| formula | space group | system | functional | remark | Ea of La net-transport diffusivity (not tracer) at 300 °C, ⊥ c [eV] | log10 of the mass-transport (not tracer) diffusion coefficient of La in cm²/s at 100 °C in the basal plane | log10 of the mass-transport (not tracer) diffusion coefficient of La in cm²/s at 300 °C in the basal plane | log10 of the mass-transport (not tracer) diffusion coefficient of La in cm²/s at 400 °C in the basal plane |
|---|---|---|---|---|---|---|---|---|
| LaSi2 | I4_1/amd, #141 | stoichiometric crystal | RPBE + transition-state theory with r²SCAN vibrations | the same calculation in r2SCAN missed its lab check on diffusion in compounds; leaves out a mechanism that could be faster; a lower path may exist | 3.16 | -43.9 | -29.0 | -24.8 |